DFT results

Q: What does optB88-vdW//rev-vdW-DF2 give for the bimolecular surface reaction of MoOCl3 and BH2 adsorbates to MoOCl2 and BH2Cl adsorbates on the (110) face of molybdenum (remark: this method puts whole depositions too far uphill)?
A: The reaction energy for separately adsorbed reactants and products is 0.52 eV.